Simulation summary

According to PBEsol, CGe2Si2Sn (No. 44) (+2% biaxial strain in the (001) plane) (remark: doubtful: the k-mesh, or the interpolation on it, may be too coarse) has a density of states within about 0.2 eV of the Fermi level of 0.217 states/eV per atom.
According to PBE, Al2Mo3Nb3 (No. 155) (-2% biaxial strain in the (0001) plane) has a density of states within about 0.2 eV of the Fermi level of 0.954 states/eV per atom, an energy relative to the unstrained cell of 12.39 meV/atom and a mean in-plane stress, positive in tension of -6.121 GPa.
According to r²SCAN+SOC, cubic niobium mononitride has a density of states within about 0.2 eV of the Fermi level of 0.476 states/eV per atom.
According to r²SCAN, FeNi4Pd2Pt (No. 99) (+2.25% uniaxial strain along [001]) has a density of states within about 0.2 eV of the Fermi level of 0.973 states/eV per atom, a spin polarisation near the Fermi level of -68.21 %, a largest spin moment on one atom of 3.263 μB, an energy relative to the unstrained cell of 2.919 meV/atom and a uniaxial stress, positive in tension of 3.272 GPa.
According to LDA, selenium (No. 221) (+3.6% biaxial strain in the (001) plane, other dimensions held) has a density of states within about 0.2 eV of the Fermi level of 0.530 states/eV per atom.
At the PBEsol level, cobalt aluminide (No. 198) (-0.5% uniaxial strain along [001]) shows a density of states within about 0.2 eV of the Fermi level of 0.772 states/eV per atom, an energy relative to the unstrained cell of 0.246 meV/atom and a uniaxial stress, positive in tension of -1.299 GPa.
According to r²SCAN, Ge2SiSn (No. 160) has a density of states within about 0.2 eV of the Fermi level of 0.027 states/eV per atom.
At the r²SCAN+rVV10 level, AgCu2Sn (F-43m) (at 16 GPa) shows a density of states within about 0.2 eV of the Fermi level of 0.187 states/eV per atom and a mean Fermi velocity of 14.01 10⁵ m/s.